ThSiSe (I4/mmm, #139) by r²SCAN → DOS at EF with SOC 0.13 per eV per atom
cubic tantalum monocarbide by r²SCAN → DOS at EF with SOC 0.30 per eV per atom, SOC-corrected cohesive energy 8.24 eV atom⁻¹ [experiment: cohesive energy = 1635 kJ/mol (B1)]
CrTaS₄ (P2/m, #10) by r²SCAN+rVV10 → DOS at EF with SOC 0.04 per eV per atom, SOC-corrected cohesive energy 5.05 eV atom⁻¹
Ti₄TaC₄ (I4/m, #87) by r²SCAN → DOS at EF with SOC 0.43 per eV per atom, SOC-corrected cohesive energy 7.18 eV atom⁻¹